First-principles data

1. CuPt2O3 (copper platinum oxide) in #12: r2SCAN D_calc 12.04 g cm⁻³, E_hull (compound itself excluded from the hull) 55 meV atom⁻¹, cohesive energy 4.52 eV/atom, DOS at the Fermi level 0.27 per eV per atom